amorphous InGaZnO4 (a-InGaZnO4), In atom (bonded to 5 O; to 6 O without the defect; 2.35 Å from the defect) at an O vacancy (charge 0; the missing O was bonded to 2 In, 1 Ga and 1 Zn; nearest metals In at 2.1 Å, Zn at 2.2 Å, In at 2.3 Å, Ga at 2.4 Å and Zn at 3.3 Å) by LAK on r²SCAN geometries (remark: such values missed their lab check, which had only other elements; a learned potential made the glass) => quadrupole coupling C_Q of ¹¹⁵In 184 MHz